Task: estimate the rev-vdW-DF2 result for the reaction Ti(CH3CH(CH3)O)2* → Ti(CH3CH(CH3)O)* + CH3CH(CH3)O* on N/Ti-terminated TiN(100) (remark: this method missed its lab check).
Answer: forward activation barrier from the adsorbed reactant 2.13 eV

Q: What does r2SCAN+rVV10//rev-vdW-DF2 give for the reaction Ti(N(CH3)2)2Cl* → Ti(N(CH3)2)2* + Cl* on Si-terminated C54-TiSi2(111) (remark: the same calculation in rev-vdW-DF2 missed its lab check)?
A: The forward activation barrier from the adsorbed reactant is 0.70 eV.

Q: What does GGA-PBEsol give for Ca5Ir (Pnma) (r2SCAN structure, axes c < a < b)?
A: The average carrier speed at the Fermi level is 3.30 ×10⁵ m/s.

Task: estimate the HSE06 (relaxed in HSE06) result for substitutional F on the O site in amorphous In-Ga-O (In:Ga = 3:1) (at an O site originally bonded to Ga at 1.84 Å, Ga at 1.98 Å, In at 2.24 Å, In at 2.43 Å) (remark: a learned potential made the glass; not checked against measurements; one site in one model).
Answer: transition level (-/+) below Ec -1.34 eV

Task: estimate the HSE06-D3(BJ)//r2SCAN+rVV10 result for the reaction O-[C4H12NSi]* + MoCp2H2 → O-MoH(C5H5)2* + [C4H12NSi]H (MoCp2H2 = bis(cyclopentadienyl)dihydridomolybdenum) at a full inhibitor layer of bis(dimethylamino)dimethylsilane (bound by SiMe2(NMe2)2 + H* → SiC4H12N* + C2H7N; 1.8 per nm²) on a-Al2O3 (7.2 OH/nm²) (1.11 nm² cell) (remark: not checked against measurements; one patch of a glass that a learned potential made; the slab has a lower form).
Answer: reaction energy before product desorption, relative to the separated reactants 1.45 eV

Task: estimate the transition-state theory on r2SCAN+rVV10 result for the etch step (*CH2)2(*O)SiF + H2O(g) → (*CH2)(*O)SiF(OH) + *CH3 (H2O breaking the Si-C back bond; CH2 in place of two of the site's O neighbours) on α-cristobalite SiO2(101) with 4.9 single silanols per nm² (1.63 nm² cell) (remark: this method missed its lab check on barriers).
Answer: log10 r (r in s⁻¹ per free site) from the gas phase at 1 Torr, 25 °C -23.8, log10 r (r in s⁻¹ per free site) from the gas phase at 1 Torr, 250 °C -12.9, log10 r (r in s⁻¹ per free site) from the gas phase at 1 Torr, 600 °C -7.0, log10 of the unimolecular rate constant in s⁻¹ at 25 °C, adsorbed state to transition state -22.3, log10 of the unimolecular rate constant in s⁻¹ at 250 °C, adsorbed state to transition state -7.6 and log10 of the unimolecular rate constant in s⁻¹ at 600 °C, adsorbed state to transition state 0.3

Task: estimate the DFT-LDA result for polar orthorhombic (Pca21) ZrO2 with Ti on 25% of the cation sites (stress-free, one quasi-random Zr24Ti8O64 cell, single domain, axis 1 the long one and 3 along the polarization as counted from fluorite) (remark: not checked against measurements).
Answer: piezoelectric tensor component e31 -2.77 C m⁻², piezoelectric tensor component e32 -2.51 C m⁻², piezoelectric tensor component e15 -0.57 C m⁻² and piezoelectric tensor component e24 1.04 C m⁻²

Q: What does TASK on r2SCAN geometries give for bulk InP (F-43m) in which 3.7% of the phosphorus sites are occupied by tellurium (impurity density 7.3×10²⁰ cm⁻³) (periodic array of neutral dopants, at the undoped r2SCAN+rVV10 lattice, no spin-orbit coupling) (remark: the same calculation in HSE06 missed its lab check; the sampled k-points may miss some valleys)?
A: The Fermi energy referenced to the VBM is 2.551 eV, the doping-induced increase in optical bandgap is 0.817 eV, the optical effective mass of the conduction electrons is 0.287 m₀ and the intraband plasma frequency is 1.87 eV.

Q: What does HISS give for low-density amorphous InGaZnO4 (5.24 g/cm³) containing one interstitial H2 molecule (Fermi level at the conduction band minimum, against H2 gas) (remark: a learned potential made the glass; not checked against measurements)?
A: The SD of ΔEf over void-adjacent sites (q = 0, no H2 dissociation) is 0.03 eV.

Task: estimate the r²SCAN result for Ag on Ti's site in rutile TiO2 (P42/mnm) (net spin 1 μB at charge -2 and 0 μB at charge -3) (remark: depends on the cell's size; such values missed their lab check).
Answer: relaxation energy in charge state -2, from the equilibrium geometry of charge state -3 0.63 eV, Huang–Rhys factor in charge state -2, starting from the geometry of charge state -3 12, effective phonon frequency ħΩ for charge state -2 in the -2/-3 configuration coordinate diagram 39 meV, relaxation energy in charge state -3, from the equilibrium geometry of charge state -2 0.65 eV, Huang–Rhys factor in charge state -3, starting from the geometry of charge state -2 14 and effective phonon frequency ħΩ for charge state -3 in the -2/-3 configuration coordinate diagram 36 meV

Q: What does DFT-LDA give for hafnium-doped wurtzite Al0.67Sc0.33N (12.5% of the cation sites) with 4.17% compensating cation vacancies (stress-free, one quasi-random Al24Sc16Hf6N48 cell, single domain) (remark: the same calculation in r2SCAN+rVV10 missed its lab check)?
A: The piezoelectric coefficient d31 is -33.5 pm/V and the piezoelectric coefficient d15 is -0.9 pm/V.

Task: estimate the r²SCAN result for defect complex of an oxygen vacancy and an added nitrogen atom near the a-Al2O3/a-InGaZnO4 heterointerface (1.5 Å into the amorphous InGaZnO4 from interface 1) (remark: one site in one model; a metastable level in HSE06; the glass itself may hold the carrier; includes a wider rearrangement of the stack; the same calculation in HSE06 missed its lab check).
Answer: (0/-1) charge transition level above the a-InGaZnO4 VBM 0.83 eV

Task: estimate the GGA-PBEsol result for TiO2:Hf (rutile, 5 Hf_Ti in 8 f.u.) (one quasi-random cell, stress-free, space group Imm2, the ideal rutile cell's axes a ≤ b) (remark: the same calculation in r2SCAN+rVV10 missed its lab check; the cell is polar, so this may be a frozen ferroelectric's response; undoped rutile TiO2 comes out much too soft).
Answer: polar soft-mode frequency ωSM along a 184 cm-1, polar soft-mode frequency ωSM along b 184 cm-1, c-axis soft-mode frequency 92 cm-1, soft-mode fraction of the ionic dielectric constant along a 0.48, soft-mode fraction of the ionic dielectric tensor component ε_ion,bb 0.48 and soft-mode share of the c-axis lattice permittivity 0.11

Task: estimate the RPBE//rev-vdW-DF2 result for CO adsorbed on Rh(111) precovered with 6.0 O per nm² (1.01 nm² cell) (remark: the same calculation in rev-vdW-DF2 missed its lab check on clean surfaces).
Answer: adsorption energy, with more negative values meaning stronger binding -1.42 eV and weakening of adsorption relative to the clean surface (positive if weaker) 0.16 eV

Q: What does ωB97M-V/SMD//B3LYP-D4 give for OH⁻ attack in aqueous solution that breaks the Si–Si bond of Si(OH)F-Si on a (100)-type edge of a ten-atom silicon cage passivated with hydrogen (3 further explicit waters, etchant at 1 mol/L, associative path) (remark: this method missed its lab check)?
A: The Gibbs free energy barrier at 25 °C (largest rise from the reactants or any preceding minimum) is 59.2 kJ/mol, the log10 of the per-bond transition state theory rate in s⁻¹ at 25 °C in 1 M etchant is 2.4 and the log10 of the dilute-limit bimolecular TST rate constant per bond in M⁻¹ s⁻¹ at 25 °C is 7.9.

Task: estimate the PBE0-D3(BJ)//ωB97X-D3(BJ) result for gaseous RhCp(chd) (name: (1,3-cyclohexadiene)(cyclopentadienyl)rhodium) (remark: not checked against measurements).
Answer: vertical ionisation energy (VIE) 7.09 eV and adiabatic IE 6.58 eV

Q: What does CCSD(T) with measured sublimation enthalpies give for the reaction MoF6(g) + 2 (CH3)3CNH2(g) → Mo(s) + 2 CH3C(CH2)CH3(g) + N2(g) + 6 HF(g)?
A: The reaction enthalpy at 298 K is 1.16 eV.

Q: What does RPBE//r2SCAN+rVV10 give for the etch reaction SnF4(s) + 4 HCl(g) → SnCl4(g) + 4 HF(g) of bulk SnF4 (I4/mmm) (remark: only r2SCAN+rVV10 has a lab check's verdict)?
A: The ΔE_rxn per atom removed (overall reaction) is -1.07 eV.

Task: estimate the optB88-vdW//rev-vdW-DF2 result for dissociation of adsorbed Ru(CH3C(CH)C(CH2)CH3) into Ru* and CH3C(CH)C(CH2)CH3* on Ru(10-11) (remark: this method puts whole depositions too far uphill).
Answer: reaction energy at infinite separation of the adsorbed species -0.21 eV

Q: What does r2SCAN-D4//ωB97X-D3(BJ) give for the gas-phase dissociative electron attachment e⁻ + BH2(OiPr) → BH2⁻ + OiPr (remark: not checked against measurements; a ground state's spin is unsure)?
A: The thermodynamic threshold energy at 0 K is 5.27 eV.

Q: What does RPBE + a Boltzmann size-effect model give for In2 Li1 Pd1 (Fm-3m, no. 225) (averaged over orientations, single crystal with fully diffuse surfaces) (remark: not checked against measurements; its bulk resistivity comes from a calculation that missed its lab check)?
A: The electrical resistivity at T = 295 K for a square cross-section interconnect line with 5 nm width is 33.7 μΩ-cm, the electrical resistivity at T = 295 K for a square cross-section interconnect line with 10 nm width is 21.9 μΩ-cm, the electrical resistivity at T = 295 K for a square cross-section interconnect line with 20 nm width is 16.0 μΩ-cm and the electrical resistivity at T = 295 K for a square cross-section interconnect line with 50 nm width is 12.5 μΩ-cm.

Task: estimate the r2SCAN+rVV10 result for a Ga2Se3 monolayer in the α-In2Se3 structural family (at -2% biaxial strain, relaxed from a polar start, fourfold metal below and sixfold above) (remark: not checked against measurements).
Answer: d_min(Ga–Se) for Ga with CN = 4 2.32 Å, d_max(Ga–Se) for 4-coordinated Ga 2.43 Å, d_min(Ga–Se) for Ga with CN = 6 2.48 Å and d_max(Ga–Se) for 6-coordinated Ga 2.68 Å

Q: What does r2SCAN-D4//ωB97X-D3(BJ) give for the gas-phase oxidative addition PtCl2(CO)2 + HI → PtHCl2I(CO)2 (remark: the same calculation in ωB97M-V missed its lab check on activation energies)?
A: The ΔH‡ (298 K, singlet path, vs. separated reactants) is 116.2 kJ/mol.

Task: estimate the r2SCAN+rVV10 result for polar orthorhombic (Pca21) ZrO2 with In on 3.12% of the cation sites and Ta on 3.12% of the cation sites (stress-free, one quasi-random Zr30InTaO64 cell, uniform polarization reversal with the polar and spacer layers swapping roles) (remark: this method missed its lab check; another path to the same state is lower; real films switch at far lower fields).
Answer: forward-switching intrinsic Ec, from the steepest gradient of the energy–polarization path 14.7 MV/cm and intrinsic coercive field from the maximum slope of the switching path, backward 14.5 MV/cm

Task: estimate the HSE result for defect complex of an oxygen vacancy and an added hydrogen atom near the a-SiO2/a-InGaZnO4 heterointerface (2.2 Å into the amorphous InGaZnO4 from interface 2) (remark: one site in one model; the defect moves or rebonds away from this site; an unsure charge correction; a lower structure may be missing; the passivant doesn't stay bonded at the defect; includes a wider rearrangement of the stack; not checked against measurements).
Answer: Eb(H) referenced to H interstitial 6.0 Å inside a-InGaZnO4, bound > 0, EF = EV of a-InGaZnO4 0.37 eV and H binding energy relative to interstitial H 6.0 Å into a-InGaZnO4, positive if bound, EF at the CBM of a-InGaZnO4 0.37 eV

Task: estimate the vdW-DF2 result for ZnCl2 adsorbed on bare Cu(111) (coverage 1.14 per nm², reacted: split into ZnCl (on Cu) and Cl (on Cu), 1 Zn-Cl bond opened) (remark: the same calculation in r2SCAN+rVV10 missed its lab check; other products may be lower).
Answer: reactive adsorption energy E_ads vs. gas-phase adsorbate (more negative = stronger binding) -1.05 eV

Q: What does r2SCAN + T-matrix and Boltzmann transport give for a Mg(Ge) center in zinc-blende Ge0.5Si0.5 (F-43m, no. 216) (ordered model, charge -2, no free-carrier scattering, 1e20 defects/cm³) (remark: this method missed its lab check on dopants that give free carriers; the change in the bonds probably reaches beyond the atoms calculated; the real, disordered material conducts heat much less well)?
A: The lattice thermal conductivity reduction at room temperature is 59 % and the defect contribution to the thermal resistivity at room temperature is 11 m K/kW.

Task: estimate the r2SCAN+rVV10 result for polar orthorhombic (Pca21) ZrO2 with Ce on 6.25% of the cation sites ((111) film at -2% biaxial strain, one quasi-random Zr30Ce2O64 cell, uniform polarization reversal with oxygen crossing the cation planes, through Pbcm) (remark: this method missed its lab check; real films switch at far lower fields).
Answer: forward-switching intrinsic Ec, from the steepest gradient of the energy–polarization path 12.7 MV/cm and intrinsic coercive field from the maximum slope of the switching path, backward 12.1 MV/cm

Task: estimate the r2SCAN+rVV10 result for the band of the Hf-O stretch of OH bonded to two Hf (mixed with the skeletal bend at Hf bonded to three Cl and three O; one mode per cell) at the reacting site after the step O-H* + HfCl4 → O-HfCl3* + HCl on hydroxylated monoclinic HfO2(-111), with 2.3 terminal OH and 2.3 bridging OH per nm² (1.3 nm² cell) (remark: the product may have lower forms; less sure, as it couples to atoms that were held).
Answer: participation of the named motion in the band 44 %

Q: What does transition-state theory on RPBE//r2SCAN+rVV10 give for the reaction O-H* + ZnMe2 → O-ZnMe* + CH4 (first ligand exchange) on hydroxylated β-Ga2O3(010) with 5.8 terminal and 5.8 bridging OH/nm² (1.37 nm² cell) (remark: r2SCAN+rVV10 missed its lab check on barriers)?
A: The log10 r (r in s⁻¹ per free site), from the gas phase at 1 Torr and 100 °C is -6.5, the log10 r (r in s⁻¹ per free site), from the gas phase at 1 Torr and 200 °C is -4.8, the log10 r (r in s⁻¹ per free site), from the gas phase at 1 Torr and 300 °C is -3.7 and the log10 r (r in s⁻¹ per free site), from the gas phase at 1 Torr and 400 °C is -2.9.

Q: What does r2SCAN+rVV10 give for an unsupported (010) nanosheet comprising 2 cationic layers of m-ZrO2 (P21/c) (bare) (remark: not checked against measurements; it may have no barrier to the lower form; only metastable)?
A: The average bond length of 2-fold coordinated O at the surface with the lower vacuum level is 1.98 Å, the average Bader charge of O bonded to 2 cations at the surface with the lower vacuum level is -1.21 e, the average bond length of 3-fold coordinated O at the surface with the lower vacuum level is 2.15 Å and the average Bader charge of O bonded to 3 cations at the surface with the lower vacuum level is -1.36 e.

Q: What does scalar-relativistic CCSD(T) give for an isolated pair of neutral Fe and Pb atoms (lowest electronic state found, relative to the separate atoms) (remark: not checked against measurements; lacks spin-orbit coupling, which matters here; less sure, as one determinant describes the pair poorly)?
A: The energy relative to the separated atoms at R = 1 Å is 191.9 eV, the energy relative to the separated atoms at R = 1.3 Å is 54.11 eV, the energy relative to the separated atoms at R = 1.4 Å is 35.73 eV, the energy relative to the separated atoms at R = 1.5 Å is 22.98 eV and the energy relative to the separated atoms at R = 1.6 Å is 14.71 eV.